With r2SCAN+D3(BJ), we obtain for YOI in R-3m (-1.2% biaxial strain in the (0001) plane) a strain normal to the (0001) plane of 0.622 %.
With sX-LDA, we obtain for BiAs2InSe2Te4 in Pm (-1.5% biaxial strain in the (001) plane) a calculated band gap of 0.25 eV.
Calculations on C2H6Zn in P21/c (at 8 GPa) with TASK yield a hole mass (harmonic mean over directions) of 1.427 m_e.
Calculations on NbRuCo4 in F-43m (+1.5% biaxial strain in the (111) plane) with TM yield a net moment of 1.09 μB/atom.
Calculations on IrYGe2 in Cmcm (at 6 GPa) with HSEsol yield a volume of 18.1 Å³/atom.
With vdW-DF2, we obtain for ZnCsP in P-6m2 (-2.4% uniaxial strain along [1-100], other dimensions held) a hole mass (harmonic mean over directions) of 0.223 m_e, an energy relative to the unstrained cell of 4.473 meV/atom and a uniaxial stress, positive in tension of -2.012 GPa.
Calculations on Hf4InGa in Cmmm with r2SCAN meta-GGA yield an energy of formation of -0.27 eV/atom.
Calculations on Pb3ZrTi2O9 in Pm (+0.8% uniaxial strain along [001]) with r2SCAN meta-GGA yield a volume of 13.5 Å³/atom.
Calculations on Sn8GePb7 in P-4 with r2SCAN meta-GGA yield a volume of 37.4 Å³/atom.
With GGA-PBEsol, we obtain for vacancy-ordered double perovskite Cs2PtCl6 in Fm-3m (-0.8% uniaxial strain along [110]) an energy relative to the unstrained cell of 0.155 meV/atom and a uniaxial stress, positive in tension of -0.148 GPa.
Calculations on cubic aluminum nitride in F-43m (at 9 GPa) with G0W0+BSE yield a refractive index at 589 nm with excitons of 2.171. Measurements on AlN (P63mc) at ambient pressure find a refractive index of 2.11 (at 1550 nm, 300 K).
Calculations on Ag2ZnSnS4 (silver zinc tin sulfide) in P2 with HSE06 hybrid DFT yield a calculated band gap of 0.00 eV.